First-principles data

2H-SiC (space group P63mc)
functional: a search for surface states (r2SCAN)
calculated in-gap extent of unoccupied surface states below the bulk CBM: 0.80 eV
calculated in-gap extent of occupied surface states above the bulk VBM: 0.03 eV
calculated total extent of surface states into the band gap: 0.82 eV